Simulation summary

a Ge dangling bond (backed by two Si and one Ge) near the interface of SiO2 on relaxed Si0.25Ge0.75(001), 0.9 Å into the Si0.25Ge0.75 from interface 1, total charge 0, reaction: Ge-H + H′2 → Ge-H′ + HH′
functional: HSE06
remark: one path at one site in one model; this method missed its lab check
Ea (forward): 3.02 eV

V_O near the HfSiO4/Si(001) interface, 0.9 Å into the amorphous HfSiO4 from interface 1, the upper (001) face of Si against HfSiO4, total charge 0, reaction: Si-Si + H2 → Si-H + H-Si
functional: RPBE
remark: one path at one site in one model; not checked against measurements
Ea (forward): 1.41 eV
reverse activation energy: 1.72 eV
ΔE_rxn: -0.31 eV